Q: What does r²SCAN give for a neutral vacant molybdenum site (site 1 of 2) in Ta5Mo3 (No. 123) (32-atom host supercell, Mo-rich regime)?
A: The formation energy E_f is 3.07 eV.

Q: What does r²SCAN give for a neutral vacant germanium site (site 2 of 2) in Ge3Si13 (No. 5) (48-atom host supercell, Ge-rich regime)?
A: The formation energy E_f is 3.91 eV.

Q: What does MACE-MPA-0+D3(BJ) (machine-learned potential) give for a neutral Ba vacancy in BaSeS (Cmcm) (30-atom cell, from the pure elements)?
A: The formation energy E_f is 5.38 eV.

Task: estimate the GGA-PBEsol result for a neutral copper antisite on the indium site in Au4Cu3In (No. 12) (32-atom supercell, elemental reference states) (remark: doubtful: it relaxed to a cell whose proportions differ from the given one's by over 8%).
Answer: formation energy E_f 0.46 eV

Q: What does r²SCAN give for a neutral silver antisite on the tin site (next to 12 Cu) in AgCu8Sn3 (No. 5) (48-atom supercell, elemental reference states) (remark: doubtful)?
A: The formation energy E_f is 0.12 eV.

Q: What does GGA-PBEsol give for a neutral vacant magnesium site in MgAu5Ag2 (No. 12) (32-atom supercell, elemental reference states) (remark: doubtful)?
A: The formation energy E_f is 2.20 eV.

Task: estimate the r2SCAN+rVV10 result for a neutral vacant selenium site (site 7 of 7) in WMo3Se7Te (No. 6) (24-atom supercell, elemental reference states).
Answer: formation energy E_f 3.19 eV

Task: estimate the r²SCAN result for a neutral Y interstitial in Y8CP3S4 (R-3m) (32-atom cell, from the pure elements).
Answer: formation energy E_f 5.38 eV

Task: estimate the r²SCAN result for a neutral cobalt antisite on the nickel site (next to 9 Co and 3 Ni) in Co13Ni3 (No. 38) (32-atom host supercell, Ni-rich regime).
Answer: formation energy E_f 0.06 eV

Q: What does r²SCAN give for neutral interstitial zinc in Zn6STe5 (No. 6) (24-atom supercell, elemental reference states)?
A: The formation energy E_f is 2.53 eV.

Task: estimate the r2SCAN+SOC result for a neutral Ca-on-Si antisite (4-fold site) in Ca2Pt4CuSi3 (P-4m2) (30-atom cell, from the pure elements) (remark: doubtful: it includes the strain energy of another functional's geometry).
Answer: formation energy E_f 0.89 eV

Task: estimate the SevenNet-l3i5 (machine-learned potential) result for a neutral vacant scandium site (4-fold site) in MgYSc4Se8 (No. 160) (28-atom supercell, elemental reference states).
Answer: formation energy E_f 3.41 eV